First-principles data

Formula, Symmetry, Functional, Result
Ba₄GeP, #141, r2SCAN, mean atomic volume 40.3 Å³/atom
Co3Be2Ge, P-3m1, r2SCAN, Ge quadrupolar coupling constant CQ (absolute value) 1.91 MHz; highest nuclear quadrupole resonance frequency of germanium 0.318 MHz